compound, system, theory, remark, result
6-atom indium nucleus on the surface of monolayer MoSe2, lowest-energy flat-lying configuration, r2SCAN+rVV10, -, shortest In-In bond length in the cluster 2.98 Å; minimum distance to surface Se atoms 2.81 Å; total Bader charge of the cluster 0.79 e; total Hirshfeld spin moment of the cluster 0.0 μ_B; energy to detach the cluster from the support with its shape held frozen (positive if bound) 2.60 eV
5-atom In nanocluster on adsorbate-free beta-Si3N4(0001), lowest-energy flat-lying configuration, r2SCAN+rVV10, "the surface is metastable, as it has a lower form", shortest In-In bond length in the cluster 2.92 Å; minimum distance to surface N atoms 2.22 Å; total Bader charge of the cluster 2.80 e; total Hirshfeld spin moment of the cluster 0.5 μ_B; energy to detach the cluster from the support with its shape held frozen (positive if bound) 11.89 eV
6-atom In nucleus on a Rh(111) substrate, minimum-energy piled-up or vertical arrangement, GGA-PBEsol, -, shortest In-In bond length in the cluster 3.06 Å; minimum distance to surface Rh atoms 2.59 Å; total Bader charge of the cluster 1.76 e; total Hirshfeld spin moment of the cluster 0.0 μ_B; energy to detach the cluster from the support with its shape held frozen (positive if bound) 12.82 eV
In_4 cluster on the clean RuO2(110) surface, lowest-energy flat-lying configuration, GGA-PBEsol, the slab's magnetism may be an artefact, shortest In-In bond length in the cluster 2.97 Å; minimum distance to surface O atoms 2.11 Å; total Bader charge of the cluster 2.41 e; total Hirshfeld spin moment of the cluster 0.0 μ_B; energy to detach the cluster from the support with its shape held frozen (positive if bound) 7.36 eV
In_6 cluster on the clean InP(110) surface, minimum-energy piled-up or vertical arrangement, r2SCAN+rVV10, -, shortest In-In bond length in the cluster 2.83 Å; minimum distance to surface P atoms 2.60 Å; total Bader charge of the cluster 1.33 e; total Hirshfeld spin moment of the cluster 0.0 μ_B; energy to detach the cluster from the support with its shape held frozen (positive if bound) 6.92 eV
a 6-atom In cluster on bare TiC(100), lowest flat-lying form, r2SCAN+rVV10, -, shortest In-In bond length in the cluster 3.00 Å; minimum distance to surface C atoms 2.35 Å; total Bader charge of the cluster 1.09 e; total Hirshfeld spin moment of the cluster 0.0 μ_B; energy to detach the cluster from the support with its shape held frozen (positive if bound) 8.47 eV